Formula & Space group & System & Method & Remark & Result & expt. \\
\hline
α-quartz SiO$_{2}$ & P3$_{2}$21, #154 & zirconium replacing silicon adjacent to zirconium replacing silicon ($\mathrm{Zr_{Si}}$–$\mathrm{Zr_{Si}}$), charge +1, spin 1/2, about C1 symmetry, nucleus: Si with 4 O at 1.61 Å, 4.24 Å from the atom with the most spin & hybrid DFT (HSE06) & the isotropic part lacks core polarization & isotropic ²⁹Si hyperfine coupling a -0.72 MHz; axial ²⁹Si hyperfine coupling b (A∥ = a + 2b) -0.23 MHz & - \\
aqueous cleavage of the Si-O bond of Si(OPO(OH)2)(OSiH3)2-OSiH3 (a cluster model of SiO2) by water (helped by H3PO4) & - & extra explicit waters: 3, etchant: 1 M, mechanism: associative & ωB97M-V/C-PCM//B3LYP-D4 & this method missed its lab check & Gibbs energy of the product complex relative to the separated reactants (25 °C) 11.5 kJ/mol & - \\
clean (111) surface of iridium & - & O atom (in C4H10AlO; bonded to C and Al, and to Ir of the surface) of the adsorbed product of the step AlMe2(OiPr) → AlMe(OiPr)* + Me*, adsorption density 0.98 nm⁻² & r2SCAN ΔSCF on r2SCAN+rVV10 geometries & its lab check passed, but had no case like this; the product may have lower forms & core-level O 1s binding energy (from the Fermi level, calibrated to one measured line) 530.94 eV & - \\
Ga-Zn-O in the amorphous phase (Ga:Zn at. ratio 1:2) & - & Ga atom (bonded to 4 O at 1.82 to 1.90 Å), defect-free, melt-quenched sample 4 & r2SCAN with semicore states & such values missed their lab check; a learned potential made the glass & quadrupole coupling C_Q of ⁷¹Ga 23.2 MHz & - \\
surface-fluorinated monoclinic ZrO$_{2}$($\bar{1}$11) (F coverage: 18.0 atoms/nm²) & - & ligand transfer F* + SiHCl(CH3)2 → H* + SiFCl(CH3)2, which hands H to a top Zr atom (originally bonded to 5 F and 3 O), 1.33 nm² surface cell & RPBE//r2SCAN+rVV10 & r2SCAN+rVV10 missed its lab check on barriers; the starting site has a lower form; the surface is metastable, as it has a lower form & activation barrier (from the adsorbed state) 1.05 eV; transition-state energy (relative to the separated reactants) 1.47 eV; reverse barrier (from the adsorbed products) 0.43 eV & - \\
amorphous In-Ga-Zn oxide (In:Ga:Zn = 4:1:1) & - & Ga atom (with a share of the trapped electrons; neighbours O at 1.88, 1.88 and 1.90 Å; nearest metal In at 2.68 Å; 1.61 Å from the defect) at an O vacancy holding one H (charge -1; as H on metal; the missing O was bonded to 1 In and 2 Ga; nearest metals Ga at 1.6 Å, In at 1.7 Å, Ga at 2.1 Å, In at 3.5 Å and In at 3.6 Å) & DFT (r2SCAN) & a learned potential made the glass; it may ionize in a larger cell; metals trap two of the electrons, and in HSE06 such forms are almost never as stable as charge +1 & gain of s electrons in the atom's sphere (relative to the same atom without the defect) 0.08 & - \\
the gas-phase silylation Ni(dmap)2 + SiH2Cl2 → Ni(SiHCl2)(dmap) + Hdmap & - & Hdmap: 1-dimethylamino-2-propanol, dmap: 1-dimethylamino-2-propoxide & transition-state theory with Eckart tunneling on ωB97M-V//ωB97X-D3(BJ) (ωB97X-V for some structures) & not checked against measurements; needs a change of spin, so may be far slower; another path, which needs no crossing of spins, may set the rate & log10 of the reaction probability per collision (100 °C, triplet path, high-pressure limit) -13.5; log10 of the reaction probability per collision (200 °C, triplet path, high-pressure limit) -11.0; log10 of the reaction probability per collision (300 °C, triplet path, high-pressure limit) -10.0; log10 of the reaction probability per collision (400 °C, triplet path, high-pressure limit) -9.3 & - \\
luzonite Ga3AlAs4 & P-43m & W on Al's site, an ordered alloy & DD-RSH-CAM & - & highest stable charge 1 e; lowest stable charge -1 e & - \\
S-substituted AlP (F-43m, 1.56% S occupancy on the P site, 3.8×10²⁰ cm⁻³) & - & periodically repeated neutral dopants, lattice constants fixed at the undoped r2SCAN values, no SOC & HSE06 on r2SCAN geometries & not checked against measurements & dopant scattering potential for electrons (rms matrix element times cell volume, between states 1.15 Å⁻¹ apart and 0.00 eV from the band edge) 71 eV Å³ & - \\
amorphous InGaZnO_x (In/Ga/Zn molar ratio 2/1/3) & - & In atom (bonded to 6 O at 2.14 to 2.26 Å), defect-free, melt-quenched sample 3 & LAK on r2SCAN geometries & such values missed their lab check, which had only other elements; a learned potential made the glass & quadrupole coupling C_Q of ¹¹⁵In 150 MHz & - \\
zinc-blende InP & - & rhodium replacing indium ($\mathrm{Rh_{In}}$), ground-state configuration in each charge state & hybrid DFT (HSE06) & the spin is unsure & transition level above valence band (0/-1) 0.79 eV; pressure coefficient of the transition level's height above the valence band (0/-1) 15 meV/GPa; pressure coefficient of the transition level's depth below the conduction band (0/-1) 74 meV/GPa & InP (F-43m): defect level above the valence band 0.73 eV (for Rh, single acceptor, substitutional on cation site, hole trap, approximate, deep level transient spectroscopy) \\
the reaction (CH3)2NNH2* → CH3N(CH2)NH2* + H* on Rh(111) precovered with 9.9 CO per nm² & - & 1.01 nm² cell & rev-vdW-DF2 & this method missed its lab check on clean surfaces' barriers; the layer rearranges into a higher form than its reference, and a lower one may exist & activation barrier from the adsorbed reactant 0.74 eV; energy of the transition state less that on the clean surface, both relative to the gas -0.01 eV & - \\
reaction chd* → cyclo[CH2CHCHCHCHCH]* + H* on Ru(0001) precovered with 1.3 cod per nm² & - & 1.59 nm² cell, chd: 1,3-cyclohexadiene, cod: 1,5-cyclooctadiene & optB88-vdW//rev-vdW-DF2 & the same calculation in rev-vdW-DF2 missed its lab check on clean surfaces' barriers; an adsorbed state may be short-lived & activation barrier from the adsorbed reactant 0.08 eV & - \\
amorphous InGaZnO_x (In/Ga/Zn molar ratio 2/3/1) & - & O atom (bonded to 1 In, 2 Ga and 1 Zn; 2.76 Å from the defect) at an O vacancy holding two H (charge +2; as one H on metal and a hydroxyl; the missing O was bonded to 2 In and 1 Ga; nearest metals Ga at 1.8 Å, In at 2.1 Å, In at 2.5 Å, Ga at 2.9 Å and Zn at 3.1 Å) & DFT (r2SCAN) & such values missed their lab check; a learned potential made the glass & quadrupole coupling C_Q of ¹⁷O 3.16 MHz; field-gradient asymmetry η 0.39 & - \\
otherwise H-terminated Ge(110) & - & reaction Si2Cl6(g) → SiCl3* + SiCl3* (dissociative adsorption) at two bonded surface atoms (bare Ge and bare Ge), 1.36 nm² surface cell & r2SCAN+rVV10 & not checked against measurements & adsorption energy before reaction (negative if bound) -0.44 eV; reaction energy (from the separated reactants to the product) -1.51 eV & - \\
near-interface V_O–H complex for SiO$_{2}$ on strain-relaxed Si$_{0.25}$Ge$_{0.75}$(001) & - & 0.0 Å into the a-SiO$_{2}$ from interface 1 & HISS & one site in one model; shallow levels aren't counted & stable charge with the Fermi level at the VBM of Si0.25Ge0.75 1 e; stable charge with the Fermi level at the CBM of Si0.25Ge0.75 -1 e & - \\
amorphous In-Ga-Zn oxide (In:Ga:Zn = 5:1:6) & - & O atom (bonded to 4 Zn; 3.81 Å from the defect) at interstitial H (charge -1; as a hydroxyl; nearest metals Zn at 2.3 Å, Zn at 2.6 Å, In at 2.7 Å, In at 2.9 Å and In at 2.9 Å) & HSE06 on r2SCAN geometries & such values missed their lab check; a learned potential made the glass; it may ionize in a larger cell; metals trap two of the electrons, and in HSE06 such forms are almost never as stable as charge +1; includes a lasting rearrangement of the glass & quadrupole coupling C_Q of ¹⁷O -1.96 MHz & - \\
In-Zn-O in the amorphous phase (In:Zn at. ratio 2:1) & - & O atom (bonded to 3 In and 1 Zn at 2.06 to 2.40 Å), defect-free, melt-quenched sample 4 & r2SCAN with semicore states & such values missed their lab check; a learned potential made the glass & quadrupole coupling C_Q of ¹⁷O 2.89 MHz & - \\
gaseous borazine & - & N atom (bonded to H and 2 B; one of 3 alike), molecule in vacuo & CCSD(T) with a fixed core hole on r2SCAN+rVV10 geometries & - & core-level N 1s binding-energy shift (relative to N bonded to 3 H in gaseous NH3) -0.99 eV & - \\
6.25 cat% Sr-doped polar orthorhombic HfO$_{2}$ (Pca21) with charge-compensating vacancies on 3.12% of the oxygen sites and dopants sequentially filling neighboring cation layers perpendicular to the c axis & - & supercell of Hf$_{30}$Sr$_{2}$O$_{62}$, σ$_{ij}$ = 0 for all components & r2SCAN+rVV10 & - & mean polar displacement of the anions from their fluorite sites 0.296 Å & - \\
reaction Ni(CH2CHCH2)2* → Ni(CH2CHCH2)* + CH2CHCH2* on Ni-terminated δ-Ni2Si(100) (axes b < a < c) precovered with 22.9 Ni per nm² & - & surface cell area 1.05 nm² & harmonic transition-state theory on optB88-vdW//rev-vdW-DF2 & the same calculation in rev-vdW-DF2 missed its lab check on clean surfaces' barriers; no saddle, as the path falls straight to the products; may be too fast, as any rise to the separated fragments isn't counted & log10 of the reaction probability per collision from the gas (300 °C) 0.0 & - \\
gaseous Sb(NH2)3 & - & name: triamidoantimony & G0W0@ωB97X-D3(BJ)//ωB97X-D3(BJ) & not checked against measurements & binding energy of occupied level 2 (counted from the highest, with levels of like energy grouped) 9.2 eV; binding energy of occupied level 3 (counted from the highest, with levels of like energy grouped) 10.5 eV; binding energy of occupied level 4 (counted from the highest, with levels of like energy grouped) 11.1 eV; binding energy of occupied level 5 (counted from the highest, with levels of like energy grouped) 12.7 eV; binding energy of occupied level 6 (counted from the highest, with levels of like energy grouped) 13.6 eV; binding energy of occupied level 7 (counted from the highest, with levels of like energy grouped) 15.9 eV & - \\
wet-chemical oxidation of the Ge-Ge bond in the germanium model cluster Ge(OH)$_{3}$-GeH$_{3}$ by aqueous H$_{2}$O$_{2}$ containing HCl & - & nonconcerted oxidation, 3 additional explicit H₂O, 1 M preformed etchant complex & ωB97M-V/SMD//B3LYP-D4 & this method missed its lab check & Gibbs energy of the reactant complex relative to the separated reactants (25 °C) 15.3 kJ/mol; Gibbs energy of the first transition state relative to the separated reactants (Ge-Cl forms and Ge-Ge breaks, 25 °C) 49.9 kJ/mol; Gibbs energy of the intermediate relative to the separated reactants (with the bond broken and nothing in its place, 25 °C) 29.2 kJ/mol; Gibbs energy of the second transition state relative to the separated reactants (2 Ge-O bonds form, Ge-Cl breaks and O-O breaks, 25 °C) 110.4 kJ/mol; Gibbs energy of the product complex relative to the separated reactants (25 °C) -359.8 kJ/mol & - \\
CoSi$_{2}$ & Fm$\bar{3}$m, #225 & Ir impurity, chemical-potential range limited by precipitation of the pure elements or by vacancies forming spontaneously, without other compounds as competing phases & RPBE on r2SCAN geometries & the same calculation in r2SCAN missed its lab check; this route is in doubt & equilibrium activation energy of diffusion by Co vacancies, from its most stable site (Co-rich) 4.90 eV; equilibrium activation energy of diffusion by Si vacancies, from its most stable site (Co-rich) 3.69 eV; equilibrium activation energy of diffusion by Co vacancies, from its most stable site (Si-rich) 3.00 eV; equilibrium activation energy of diffusion by Si vacancies, from its most stable site (Si-rich) 5.51 eV & - \\